diamond cubic Si, substitutional platinum complexed with substitutional nitrogen, charge 0, spin 1/2, about C1 symmetry, nucleus: Si with 4 Si at 2.35 to 2.37 Å, 3.83 Å from the atom with the most spin by r2SCAN on HSE06 geometries (remark: this charge is never the stable one) → ∫(ρ↑ − ρ↓) dV over the atom's Voronoi cell 0.043 electrons
zinc-blende Si$_{0.5}$Ge$_{0.5}$, copper substitutional on silicon, an ordered alloy, charge 0, spin 1/2, about Cs symmetry, nucleus: Si with 4 Ge at 2.39 to 2.41 Å, 6.04 Å from the atom with the most spin, mean of 2 alike by hybrid DFT (HSE06) (remark: not the lowest state that a search found; not HSE06's ground state; probably depends on the cell's size; a mean over unlike nuclei or directions; sensitive to the k-mesh) → ∫(ρ↑ − ρ↓) dV over the atom's Voronoi cell 0.021 electrons, integrated s spin density inside the atomic PAW sphere 0.001 electrons, PAW-sphere p spin population of the atom 0.009 electrons
m-HfO$_2$, cobalt at an interstitial site, charge +3, spin 1, about Ci symmetry, nucleus: Hf with 7 O at 2.02 to 2.22 Å and 1 Co at 2.59 Å, 2.59 Å from the atom with the most spin, mean of 2 alike by PBEsol on HSE06 geometries (remark: another electronic state than HSE06's) → ∫(ρ↑ − ρ↓) dV over the atom's Voronoi cell -0.004 electrons
beta-Si$_3$N$_4$, nitrogen vacancy complexed with a titanium substitutional on silicon, charge -3, spin 1, on the N site with 3 Si at a mean 1.74 Å, about Cs symmetry, nucleus: Si with 4 N at 1.66 to 1.76 Å, 3.3 Å from the atom with the most spin by r2SCAN on HSE06 geometries (remark: the ground state is unsure) → ∫(ρ↑ − ρ↓) dV over the atom's Voronoi cell 0.006 electrons
3C-SiC in F-43m, vacancy of Si next to interstitial H, 3C polytype, charge -1, spin 1, about C3v symmetry, nucleus: Si with 4 C at 1.88 to 1.89 Å, 4.65 Å from the atom with the most spin, mean of 6 alike by r2SCAN on HSE06 geometries → ∫(ρ↑ − ρ↓) dV over the atom's Voronoi cell 0.004 electrons
quartz (SiO$_2$) in #154, phosphorus substitutional on silicon complexed with a fluorine substitutional on oxygen, charge +1, spin 1/2, about C1 symmetry, nucleus: F with 1 Si at 1.59 Å, part of the defect, 2.87 Å from the atom with the most spin by PBEsol on HSE06 geometries (remark: this charge is never the stable one) → ∫(ρ↑ − ρ↓) dV over the atom's Voronoi cell 0.002 electrons
cubic MgO in #225, phosphorus substitutional on oxygen, charge +2, spin 1/2, about C2 symmetry, nucleus: P with 1 O at 1.74 Å and 4 Mg at 2.24 to 2.41 Å, part of the defect and with the most spin by r2SCAN on HSE06 geometries (remark: this charge is never the stable one) → ∫(ρ↑ − ρ↓) dV over the atom's Voronoi cell 0.556 electrons
hexagonal La2O3 in P-3m1, interstitial O, charge +1, spin 1/2, about Ci symmetry, nucleus: La with 7 O at 2.29 to 2.73 Å, 2.6 Å from the atom with the most spin, mean of 2 alike by PBEsol on HSE06 geometries (remark: this charge is never the stable one) → ∫(ρ↑ − ρ↓) dV over the atom's Voronoi cell 0.001 electrons
anatase (TiO$_2$), iron substitutional on titanium, charge +1, spin 3/2, about D2d symmetry, nucleus: Ti with 6 O at 1.88 to 2.01 Å, 3.04 Å from the atom with the most spin, mean of 4 alike by PBEsol on HSE06 geometries (remark: a lower, rearranged state exists) → ∫(ρ↑ − ρ↓) dV over the atom's Voronoi cell 0.008 electrons
InGaZnO4 in P2/m, vanadium (V, which isn't a vacancy) on Ga's site, Ga and Zn ordered in rows, charge +1, spin 1/2, about Cs symmetry, nucleus: V with 5 O at 1.71 to 2.12 Å, part of the defect and with the most spin by DD-PBE0 on HSE06 geometries → ∫(ρ↑ − ρ↓) dV over the atom's Voronoi cell 0.968 electrons